Calculated properties

Within DFT-r2SCAN, Fe₂RuTa in F4̄3m, No. 216 is found to have a density of 11.88 g/cm³, an energy above competing phases of 66 meV/atom, a cohesive energy of 6.04 eV/atom and a states at Fermi level of 0.28 per eV per atom.